DFT results

amorphous InGaZnO4 (cooled at 3 K/ps), Zn atom (bonded to 4 O at 1.97 to 1.99 Å), defect-free, quenched sample 2
functional: HSE06 on r²SCAN geometries
remark: such values missed their lab check; a learned potential made the glass
quadrupole coupling C_Q of ⁶⁷Zn: -6.5 MHz